First-principles data

When InAl3P3As in P3m1, trigonal (in the unit cell of InAl3P3Sb) is calculated with HSE06, the calculated band gap is 2.2 eV.